DFT results

compound  space group  case  method  remark  result
p(2×2)-O/Ir(111) (0.25 ML, fcc hollow)  -  N atom (bonded to 2 C and Hf; N-C 1.45 Å, N-Hf 2.09 Å) of intact adsorbed HfCp(NMe2)3, coverage 0.98 per nm²  r2SCAN ΔSCF on r2SCAN+rVV10 geometries  not checked against measurements  initial-state part of the N 1s shift (relative to N bonded to 2 C and Hf in gaseous HfCp(NMe2)3, after adding the adsorbate-free surface's work function) 1.75 eV
zinc-blende GaAs  F-43m  interstitial Li, charge +1, no free-carrier scattering, 1e20 defects/cm³  r2SCAN + T-matrix and Boltzmann transport  this method missed its lab check on dopants that give free carriers; the defect's scattering is probably a little low  lattice thermal conductivity κ_L at 200 K 54.4 W/m·K; lattice thermal conductivity κ_L at 400 K 26.5 W/m·K; lattice thermal conductivity κ_L at 600 K 17.2 W/m·K
gaseous Al(tmeda)H3 in the saturated vapor over solid Al(tmeda)H3  -  chain structure, space group P21/c, 4 formula units per primitive cell  r2SCAN+rVV10//rev-vdW-DF2  the same calculation in rev-vdW-DF2 missed its lab check on differences between like compounds; melting and decomposition are ignored  mol. frac. at temp. where VP is 1 Torr 1
amorphous Al2O3 film surface with an areal OH density of 7.2/nm²  -  full inhibitor layer of pivalic acid (bound by tBuCOOH + OH* → C5H9O2* + H2O), 1.11 nm² cell, 3.6 molecules per nm²  r2SCAN+rVV10  one patch of a glass that a learned potential made; the slab has a lower form  maximum pinhole diameter after loss of the most weakly bound molecule 4.2 angstrom; van der Waals surface coverage 0.96; largest opening diameter 0.8 angstrom; mean h_top of the molecules, measured from the surface 3.6 angstrom